tetragonal Ru5TiSi4 (space group P4/mmm); SevenNet-l3i5 (machine-learned potential); ΔEf -0.65 eV per atom
cubic NbNi2In (space group Fm-3m); DFT (PBEsol); ΔEf -0.21 eV per atom
orthorhombic TlLiCu2Br4 (space group I222); HSE06 hybrid DFT; ΔEf -0.93 eV per atom
orthorhombic TaW2Mo (space group Imm2); AM05; ΔEf -0.10 eV per atom